DFT results

[BLYP+D3(BJ)] Mg₂CdHgZnS₅ (space group Cm) (remark: doubtful): directionally averaged hole effective mass (harmonic mean) = 0.511 mₑ
[DFT (PBEsol)] Tl2SBr2Cl4 (space group I4/mmm): heat of formation = -0.58 eV atom⁻¹